First-principles data

Calculations on α-B2O3(10-10) (top layer BO (out of BO2), then BO, O, O, BO, B, BO2 and O, from the bulk band edges) with HSE06 yield an ionization potential of 9.9 eV.
Calculations on monoclinic Ba2NdBiO6(001) in C2/m (top layer a half layer of Bi, then 2 O, from the bulk band edges) with r2SCAN (remark: 4f levels left out) yield an ionization potential of 4.5 eV.
With HSE06, we obtain for the (100) surface of HgCd3Te4 in P-4m2 (ending in Cd2Te2 over HgCdTe2, from the bulk band edges) an ionization potential of 5.6 eV.
Calculations on the (10-110) surface of GeSb2Se4 in R-3m (ending in Se over Sb, from the bulk band edges) with r2SCAN+rVV10 yield an ionization potential of 4.5 eV.
Calculations on triclinic ordered Sb2Se0.75S2.25(001) in P-1 (top layer Se, then S, 2 Sb, 2 S and Se, from the bulk band edges) with r2SCAN+rVV10 yield an ionization potential of 5.5 eV.
Calculations on triclinic Cs2PSe5(100) in P-1 (top layer Se, then Cs, from the bulk band edges) with r2SCAN+rVV10 yield an ionization potential of 4.9 eV.
Calculations on monoclinic NaBr·2H2O(010) in P21/c (top layer H (out of HO), then O (out of HO) and H, from the bulk band edges) with HSE06 yield an ionization potential of 6.8 eV.
With r2SCAN+rVV10, we obtain for the (110) surface of AgMg2GaSe4 in I-42m (ending in Se over 2 Mg, from the bulk band edges) an ionization potential of 6.1 eV.